Simulation summary

We ran r²SCAN on AgCrGeSe3 in Cmcm and found that its energy separation to the next valence band of the same spin is 0.12 eV.
When SmAuGe in P63mc is calculated with r²SCAN, the ε_2 at 0.5 eV excluding the intraband (Drude) term is 8.9, the ε_2 at 0.75 eV excluding the intraband (Drude) term is 9.2, the ε_2 at 1 eV excluding the intraband (Drude) term is 10, the ε_2 at 1.25 eV excluding the intraband (Drude) term is 19, the ε_2 at 1.5 eV excluding the intraband (Drude) term is 36 and the ε_2 at 2 eV excluding the intraband (Drude) term is 31.
We ran r²SCAN on YAuIn3 in I4mm and found that its ε_2 at 0.5 eV excluding the intraband (Drude) term is 40, its ε_2 at 0.75 eV excluding the intraband (Drude) term is 51, its ε_2 at 1 eV excluding the intraband (Drude) term is 38, its ε_2 at 1.25 eV excluding the intraband (Drude) term is 30, its ε_2 at 1.5 eV excluding the intraband (Drude) term is 37 and its ε_2 at 2 eV excluding the intraband (Drude) term is 28.
We ran r2SCAN shifted to the HSE06 gap on CaMg(SO4)2 in P-3m1 and found that its long-wavelength refractive index is 1.59, its electronic dielectric constant is 2.53, its index of refraction n for 589 nm light is 1.60, its birefringence Δn at long wavelengths is 0.005, its Δn at 589 nm is 0.005 and its Abbe value is 83.
We ran r2SCAN+rVV10 on Pb5Bi2Se2S6 in P-3m1 and found that its 4p orbital population per Se atom (occupied states) is 4.5, its selenium 4p band centre (filled states only, valence band top at zero) is -2.52 eV, its 3p orbital population per S atom (occupied states) is 4.7 and its sulfur 3p band centre (filled states only, valence band top at zero) is -2.71 eV.
When Au5Zn5Al in P-1 is calculated with r²SCAN, the V_zz at the Al nucleus is -2.23 ×10²¹ V/m², the EFG asymmetry parameter η at the Al site is 0.60, the magnitude of e²qQ/h at the Al site is 7.90 MHz and the highest-frequency Al NQR line is 2.23 MHz.
When Ba2EuPtO6 in Fm-3m is calculated with r²SCAN, the absolute value of the spin moment μ_S at the Eu site (SOC included) is 5.85 μB, the absolute value of the spin moment μ_S at the Pt site (SOC included) is 0.26 μB and the total spin magnetic moment with spin-orbit coupling is 5.21 μB per formula unit.
When Rh4Ga3Sn in I4/mmm is calculated with r²SCAN, the optical dielectric constant (real part, 633 nm) is 2.7 and the imaginary part of the dielectric function at 633 nm is 16.